Simulation summary

[r²SCAN] Rh3AgCu2Al2 (Pmmm, orthorhombic): bulk modulus B = 187 GPa
[PET-OMat-S (machine-learned potential)] Zr3Ga4 (Immm, orthorhombic): bulk modulus B = 105 GPa
[MACE-MPA-0 (machine-learned potential)] ScLaRu2O6 (C2/m, monoclinic): bulk modulus B = 173 GPa
[PET-OMat-S (machine-learned potential)] Hf7Mn2 (C2/m, monoclinic): bulk modulus B = 117 GPa
[MACE-MPA-0 (machine-learned potential)] AlNi2Cu5 (C2/m): bulk modulus B = 143 GPa
[SevenNet-0 (machine-learned potential)] CrAg7 (I4/mmm) (remark: not the ground state): bulk modulus B = 89 GPa
[GGA-PBEsol] Au2Pd3NiIn2 (Amm2, orthorhombic): bulk modulus B = 165 GPa
[vdW-DF2] Mg2GaBiO6 (R3, rhombohedral): bulk modulus B = 129 GPa
[PET-OMat-S (machine-learned potential)] AgBr3 (R-3m): bulk modulus B = 22 GPa
[GGA-PBEsol] CrPt4NiP (P4/mmm, tetragonal): bulk modulus B = 238 GPa
[GGA-PBEsol] LiPbTeF (P4/nmm, tetragonal): bulk modulus B = 47 GPa
[GGA-PBEsol] CoIrNiAl (Pmmm, orthorhombic): bulk modulus B = 216 GPa
[HSE] Mo7Ru (Im-3m), on the lattice of V7Ru: bulk modulus B = 536 GPa
[SevenNet-l3i5 (machine-learned potential)] CaYSe2 (P4/mmm, tetragonal): bulk modulus B = 58 GPa
[HSE] HfMo3N2 (P4mm): bulk modulus B = 301 GPa
[PET-MAD-S 1.6 (machine-learned potential)] SrRhIrGe2 (I-4m2, tetragonal): bulk modulus B = 86 GPa
[r²SCAN] KIn3I4 (Cmmm, orthorhombic): bulk modulus B = 15 GPa
[HSE] potassium hexaboride (Pm-3m, cubic): bulk modulus B = 141 GPa
[HSE] AuBiAs (P213, cubic): bulk modulus B = 85 GPa
[SevenNet-0 (machine-learned potential)] Mg2Hf2Sc (I4/mmm, tetragonal): bulk modulus B = 69 GPa
[PET-OMat-S (machine-learned potential)] Nb4V4Ru4Al3Ga (P-43m): bulk modulus B = 181 GPa
[GGA-PBEsol] Zn4S3Te (Pm, monoclinic): bulk modulus B = 68 GPa
[r²SCAN] B2 HfRu: bulk modulus B = 212 GPa
[MACE-MPA-0 (machine-learned potential)] Hf3TiP4 (P2/c): bulk modulus B = 129 GPa